[B2GP-PLYP-D3(BJ)//ωB97X-D3(BJ)] dissociation of gaseous MnF into Mn and F atoms (remark: not checked against measurements): D_0 = 4.50 eV
[PBEsol on HSE06 geometries] 4H-SiC, boron-carbon pair (B_C–C_i), 4H polytype, charge 0, spin 1/2, on the quasi-cubic site of C, about Cs symmetry (remark: this charge is never the stable one): net unpaired spin on all boron atoms combined = 0.08 electrons, net unpaired spin on all carbon atoms combined = 0.58 electrons, net unpaired spin on all silicon atoms combined = 0.33 electrons
[rev-vdW-DF2] elementary step TiF4* + * → TiF3* + F* on C54-TiSi2(111) with Si termination (remark: an earlier saddle may be higher): Ti-F bond length in the transition state (breaking bond) = 2.65 Å, magnitude of the imaginary frequency at the transition state in the rigid-slab approximation = 42 1/cm, q_Bader(ads) at the TS = -0.80 e, zero-point energy correction to the forward activation energy = -0.02 eV
[r2SCAN meta-GGA] Ga-Nb co-doped m-Hf0.5Zr0.5O2 (P21/c), 12.5 cat% Ga and 12.5 cat% Nb, stress-free, one quasi-random Hf12Zr12Ga4Nb4O64 cell (remark: not checked against measurements): energy referenced to the polar Pca21 structure = -50.4 meV per formula unit
[rev-vdW-DF2] reaction NH2* → NH* + H* on Si-terminated ZrSi2(021) (axes c < a < b) (remark: this method missed its lab check): barrier height from the adsorbed reactant to the transition state = 1.25 eV
[B2GP-PLYP-D3(BJ)//ωB97X-D3(BJ)] gas-phase dissociative electron attachment e⁻ + nPr → C3H6 + H⁻, parent molecule: propyl radical (remark: not checked against measurements): 0 K thermochemical threshold energy = 0.86 eV
[r2SCAN+rVV10 on r2SCAN geometries] Ge(110), with one H on each top Ge atom, recoil ejection of GeH from the surface, kick along the outward normal to the group GeH as a whole, which has 3 Ge-Ge bonds to the surface and whose Ge lies 1.26 Å below the highest atom, 1.36 nm² cell at 0 K (remark: the same calculation in r2SCAN missed its lab check on differences between elements' cohesive energies): rigid separation energy of neutral GeH from the surface (no atoms relaxed) = 6.26 eV
[optB88-vdW//rev-vdW-DF2] the reaction WO2(CH3)Cl* → WO2Cl* + CH3* on W(110) (remark: this method puts whole depositions too far uphill): reaction energy relative to isolated adsorbed species, without coadsorbate interactions = -0.35 eV
[HSE06 hybrid DFT] anatase TiO2 (I41/amd), Fe on Ti's site, charge +2, spin 2, about Cs symmetry, nucleus: O with 1 Fe at 1.84 Å and 2 Ti at 1.98 Å, 1.84 Å from the atom with the most spin (remark: a lower, rearranged state exists): isotropic hyperfine parameter a for ¹⁷O = -2.76 MHz, anisotropic ¹⁷O hyperfine coupling constant b (A∥ = a + 2b) = -4.90 MHz, ¹⁷O quadrupole coupling constant = -5.20 MHz, quadrupole asymmetry parameter = 0.55, local spin population from Voronoi analysis = 0.010 electrons, l = 0 projected spin population in the atom's PAW sphere = 0.001 electrons
[rev-vdW-DF2] ring-C6 adsorbed on Ni/Si-terminated NiSi(111), ring-C6: a ring of bare carbon atoms (remark: the surface itself rearranges): closest C(ads)–Si(surf) contact = 1.83 Å, closest C(ads)–Ni(surf) contact = 1.99 Å, longest C–C bond in the adsorbed species = 1.46 Å
[r2SCAN-D4//PBE0-D3(BJ)] gas-phase reaction O2 → 2 O (remark: not checked against measurements): enthalpy change for the reaction at 298 K = 533.7 kJ/mol
[scalar-relativistic MP2] isolated neutral C–Mo diatomic system, lowest electronic state found, classical scattering by the repulsive part of the potential, by centre-of-mass energy (remark: not checked against measurements): σ_m at 100 eV = 2.41 Å², σ_m at 300 eV = 1.45 Å², σ_m at 1000 eV = 0.678 Å², σ_m at 3000 eV = 0.297 Å²
[rev-vdW-DF2//r2SCAN+rVV10] hydroxylated monoclinic ZrO2 (-111) surface with a bridging OH density of 4.5 nm⁻², reaction [C4H11O3P]* + Ru(tmm)(CO)3 → [C4H11O3P]Ru(tmm)(CO)2* + CO (Ru(tmm)(CO)3 = tricarbonyl(trimethylenemethane)ruthenium) at a full inhibitor layer of butylphosphonic acid (bound by BuPO3H2 + OH* → PC4H10O3* + H2O; 4.5 per nm²), 1.33 nm² cell (remark: not checked against measurements; an unconfirmed saddle; the reference layer relaxed to a lower form): energy of the transition state with respect to the separated reactants = 1.74 eV, activation barrier relative to the adsorbed state = 2.24 eV
[transition-state theory on HSE06-D3(BJ)//r2SCAN+rVV10] hydroxylated (101) face of α-cristobalite (SiO2) bearing 4.9 Q³ silanols per nm², etch step (*O)3SiH + HCl(g) → (*O)2SiHCl + *OH (HCl breaking the Si-O back bond), 1.63 nm² cell (remark: r2SCAN+rVV10 missed its lab check on barriers): log₁₀[r(1 Torr, 25 °C)/s⁻¹] for reaction from the gas phase (r per free site) = -16.2, log₁₀[r(1 Torr, 250 °C)/s⁻¹] for reaction from the gas phase (r per free site) = -8.3, log₁₀[r(1 Torr, 600 °C)/s⁻¹] for reaction from the gas phase (r per free site) = -4.0, base-10 logarithm of the first-order rate constant in s⁻¹ for reaction of the adsorbed reactant at 25 °C = -14.1, base-10 logarithm of the first-order rate constant in s⁻¹ for reaction of the adsorbed reactant at 250 °C = -2.9, base-10 logarithm of the first-order rate constant in s⁻¹ for reaction of the adsorbed reactant at 600 °C = 3.1
[r2SCAN meta-GGA] rock salt TiC (Fm-3m, cubic), fluorine interstitial, in the lowest form on its migration path (remark: a rival form or path lies close; not checked against measurements): lowest principal value of the force dipole tensor (positive when it dilates the crystal) = 10.4 eV, intermediate principal elastic dipole component (sign convention: positive = expansive) = 10.4 eV, elastic dipole tensor, max. principal value (> 0 for expansion) = 29.0 eV
[PBEsol on r2SCAN+rVV10 geometries] freestanding HfO2 membrane with (101) faces and 6 cation layers, derived from the tetragonal P42/nmc polymorph, indexed on a 3.6 × 3.6 × 5.2 Å cell, bare, doped with 1 Nb for Hf and 1 N for O per 45 Å² cell, dopants in the outermost cation layer (remark: not checked against measurements; the doped film is only metastable): solution energy (taking up monoclinic NbON and giving off monoclinic HfO2) = 0.274 eV per Nb, Δ(E_vac,near − E_vac,far) on doping (faces near to and far from the dopants) = -0.08 eV
[r2SCAN+rVV10] borophosphosilicate glass with three B and two P to 14 Si (modelled as Si28B6P4O75), reaction B-O + H2O → B-OH + H-O of one molecule with one B-O bond, at one 1.37 Å bond picked for a low transition state, with the attacked B bonded to 3 O, and the leaving O to 1 B and 1 Si at an angle of 123° to the bond, with the molecule beside it, before it reacts (remark: the glass is a bond-switching model): leaving-group distance d(B–O_lg) at the attacked B = 1.43 Å, B(attacked)–O(molecule) distance = 1.52 Å, distance between the O of the molecule and the transferred H = 1.01 Å, internuclear distance r from the migrating H to the leaving-group O = 2.93 Å
[RPBE//rev-vdW-DF2] CCHCHC(C)CC(a) → CCHCHC(C)C(a) + C(a) on the iridium (211) surface: barrier height from the adsorbed reactant to the transition state = 1.89 eV
[ωB97M-V/C-PCM//B3LYP-D4] Si-Si bond scission by HF2⁻(aq) across the Si(OH)-Si dimer of the H-passivated Si9 cage cut from Si(100) to model silicon, 3 further explicit waters, etchant at 1 mol/L, associative path (remark: this method missed its lab check): Gibbs free energy of the reactant complex relative to the separated reactants at 25 °C = 20.3 kJ/mol, first transition-state Gibbs energy referenced to infinitely separated reactants (silicon–fluorine bond formation and 2 hydrogen transfers, 25 °C) = 49.7 kJ/mol, Gibbs free energy of the first intermediate (adduct) relative to the separated reactants at 25 °C = 37.6 kJ/mol, Gibbs energy change from the separated reactants to transition state 2 (Si–Si bond scission) at 25 °C = 39.6 kJ/mol, G(INT2) − G(separated reactants) at 25 °C (bond broken, new group on the center) = 30.1 kJ/mol, ΔG(TS3, H transfer) vs. separated reactants at 25 °C = 35.1 kJ/mol
[DFT (PBEsol)] superlattice built from repeated rutile TiO2/GeO2 (101) bilayers, 1 and 1 cation planes in turn, stress-free, space group P21/c, the ideal rutile cell's axes, single domain at 0 K and fixed strain (remark: the same calculation in r2SCAN+rVV10 missed its lab check; a very soft mode makes the permittivity uncertain normal to the layers; undoped rutile TiO2 comes out much too soft): minimum eigenvalue of the total (electronic + ionic) dielectric tensor = 37.9, intermediate principal static relative permittivity = 830, ε_static (largest eigenvalue) = 880
[r2SCAN+rVV10//rev-vdW-DF2] VSi2 (P6222), (10-10) surface, outer planes as cut: Si2/Si/V2/Si at depths of 0.0/0.6/1.3/2.0 Å (remark: not checked against measurements): work function Φ = 4.51 eV [measured: VSi2 (P6222): work function = 3.2 eV (298 K)]
[harmonic transition-state theory on r2SCAN+rVV10//rev-vdW-DF2] RhCl(PF3)* → Rh(PF3)* + Cl* on Rh(111) (remark: the same calculation in rev-vdW-DF2 missed its lab check on barriers; the slab's lower magnetic state isn't used): base-10 logarithm of the forward reaction rate constant in s⁻¹ at 200 °C = 8.6, base-10 logarithm of the forward reaction rate constant in s⁻¹ at 300 °C = 9.3, base-10 logarithm of the forward reaction rate constant in s⁻¹ at 400 °C = 9.8, 300 °C reverse rate constant per site at unit coverages, log10(k/s⁻¹) = 12.5
[transition-state theory with Eckart tunneling on r2SCAN-D4//ωB97X-D3(BJ)] gas-phase reaction HfCp2Cl2 + Si(O)(OSiH3)2 → Hf(OSi(OSiH3)2(cyclo[CHCHCHCHCH]))CpCl2, second reactant: a molecular model of a silanone, which is an Si=O; surface modeled: silica (remark: not checked against measurements): decadic logarithm of the reaction rate constant in cm³ per molecule per second at 100 °C in the high-pressure limit = -21.0, decadic logarithm of the reaction rate constant in cm³ per molecule per second at 200 °C in the high-pressure limit = -20.1, decadic logarithm of the reaction rate constant in cm³ per molecule per second at 300 °C in the high-pressure limit = -19.4, decadic logarithm of the reaction rate constant in cm³ per molecule per second at 400 °C in the high-pressure limit = -18.9
[B2GP-PLYP-D3(BJ)//ωB97X-D3(BJ)] gaseous IrCl4, name: iridium tetrachloride (remark: not checked against measurements): IP_vert = 10.82 eV, first adiabatic ionization energy = 9.13 eV, electron affinity at the fixed neutral geometry = 4.34 eV, adiabatic electron affinity (AEA) = 4.48 eV, VDE of the anion = 4.59 eV
[RPBE//rev-vdW-DF2] decomposition of adsorbed SiBrN(CH3)2 to adsorbed SiN(CH3)2 and adsorbed Br on the silicon-terminated (10-11) face of hexagonal MoSi2: barrier height from the adsorbed reactant to the transition state = 0.37 eV
[r2SCAN+rVV10] otherwise H-covered Si(001)-2×1, band of the antisymmetric C-H stretch of CH3 bonded to Ge (2 modes per cell) at the reacting site after the step SiH3CH3(g) → SiH3* + CH3* (at the two atoms of one dimer (bare Ge and bare Ge)), 2.4 nm² cell (remark: the product may have lower forms): harmonic vibrational frequency (intensity-weighted average) = 3127 1/cm, anharmonic wavenumber ν̃_anh (Morse approximation) = 2998 1/cm, harmonic frequency with H replaced by D = 2316 1/cm
[TASK] Al-for-Ga substitution with extra F near the interface of a-SiO2 capping a-InGaZnO4 (model 2), 2.3 Å into the amorphous InGaZnO4 from interface 1 (remark: one site in one model; one charge is only metastable; the glass itself may hold the carrier; the passivant doesn't stay bonded at the defect; the same calculation in HSE06 missed its lab check): Fermi level above the amorphous InGaZnO4 VBM at which charge states 0 and -1 have equal formation energy = -0.68 eV
[r2SCAN+rVV10] rhombohedral Bi2Te3 (R-3m), interstitial Cr: distance between Cr and its nearest neighbor Te in the +3 charge state = 2.81 Å, distance between Cr and its nearest neighbor Te in the +2 charge state = 2.83 Å, distance between Cr and its nearest neighbor Te in the +1 charge state = 2.88 Å
[PBE0-D3(BJ)//ωB97X-D3(BJ)] the gas-phase dissociation n-C6H14 → CH3CH2CH2CH2CH2 + CH3, parent molecule: hexane (remark: not checked against measurements): D_0 = 3.69 eV
[r2SCAN+rVV10] wurtzite AlN with Sr on 4.17% of the cation sites and Zr on 4.17% of the cation sites, stress-free, one quasi-random Al44Sr2Zr2N48 cell: average effective coordination number of Al = 4.0, mean interatomic distance from Al to its bonded neighbors = 1.899 Å, average effective coordination number of Sr = 4.0, mean interatomic distance from Sr to its bonded neighbors = 2.354 Å, average effective coordination number of Zr = 4.0, mean interatomic distance from Zr to its bonded neighbors = 2.060 Å
[PBEsol on r2SCAN+rVV10 geometries] FE PbTiO3 (tetragonal, P4mm, (001) orientation) contacted on both sides by TiN(001) electrodes shorted together, 16 cation planes thick, ending in TiO2 below and PbO above, rock-salt TiN strained to fit the film, abrupt single-domain model, at the top electrode (remark: the same calculation in r2SCAN+rVV10 missed its lab check; the electrode is strained by up to 8.1%; sensitive to the k-mesh; carriers spilled into the film in r2SCAN+rVV10, so barriers and fields reflect a pinned band edge, not the interface; includes any change in the interface's bonding): switching-induced shift of the electron injection barrier (P away from minus toward the electrode) = 0.12 eV
[r2SCAN ΔSCF on r2SCAN+rVV10 geometries] clean Si0.5Ge0.5(100)-p(2×2) with buckled dimers, C atom (bonded to 3 F and C; one of 2 alike) of intact adsorbed hexafluoroacetylacetone (enol), coverage 0.82 per nm² (remark: not checked against measurements; one random arrangement of the alloy; less sure, as electrons probably drifted into a level that the hole pulls down): C 1s core-level shift (CLS) referenced to C in gas-phase hfacH bound to 3 F and C with bond lengths to heavy atoms of 1.34, 1.34, 1.34 and 1.52 Å = -2.29 eV, final-state (screening) part of the C 1s shift (relative to C bonded to 3 F and C in gaseous Hhfac, 1.34, 1.34, 1.34 and 1.52 Å from its heavy neighbours) = -1.74 eV